PBEsol gives the band of the O-H stretch of OH bonded to Hf and Si (one mode per cell) at the reacting site before the step O-H* + (O)2HfCl2* → (O)3HfCl* + HCl (earlier: HfCl4 binds at O-H and loses Cl as HCl, then the grafted group loses Cl as HCl to another O-H) on amorphous SiO2 with 4.1 OH per nm² (1.5 nm² cell) (remark: not checked against measurements; one small patch, and a learned potential made the glass; rough, from few k-points) an IR intensity per cell summed over both in-plane directions of 69 km/mol. r2SCAN predicts that an O atom (bonded to 2 In and 2 Zn; 3.84 Å from the defect) at an O vacancy (charge +2; the missing O was bonded to 1 In, 1 Ga and 2 Zn; nearest metals Zn at 2.2 Å, Zn at 2.4 Å, In at 2.4 Å, Ga at 3.0 Å and In at 3.6 Å) in a-InGaZnO<sub>4</sub> (remark: not checked against measurements; a learned potential made the glass; includes a lasting rearrangement of the glass; without the cell's charged background, about 0.2 eV higher per unit of positive charge; with the core hole its sign may differ) has an initial-state O 1s core-level shift (CLS) from the mean O binding energy in the defect-free film of 0.23 eV and an O 1s BE shift (initial state only, same atom, defective minus pristine) of 0.02 eV.